Within r2SCAN meta-GGA, interstitial Na at the Si core of the Frank partial of vacancy type in SiC (P63mc) (4H polytype, Burgers vector 1/4[0001], line along ⟨11-20⟩, fault plane (0001), lowest core structure found, one defect per 12.3 Å of line) (remark: this method missed its lab check in Si) is found to have a segregation energy to the dislocation for charge state +1, sign chosen so that positive means attraction of 3.73 eV.

adsorbed HCO on Rh(111) bearing 1.3 preadsorbed 1,1,1,5,5,5-hexafluoroacetylacetonate (hfac) groups per nm² (1.57 nm² cell, hfac: hexafluoroacetylacetonate) was studied in RPBE//rev-vdW-DF2 (remark: the same calculation in rev-vdW-DF2 missed its lab check on clean surfaces), where its ΔE_form with CH4, H2O and H2 gases as the energy reference equals 1.94 eV.